First-principles data

Formula & Space group & Method & Remark & Formation energy referenced to the Pmn21 phases of CdHg$_3$Se$_4$ and PbHg$_3$Se$_4$ [meV per atom] \\
\hline
cadmium lead mercury selenide (CdPbHg$_6$Se$_8$) & Pm & sX-LDA & doubtful: it includes the strain energy of another functional's geometry & 3.205 \\